DFT results

Q: What does HSE06 give for triclinic SnGe2SiSeS7 (P1)?
A: The formation energy is -0.4 eV per atom.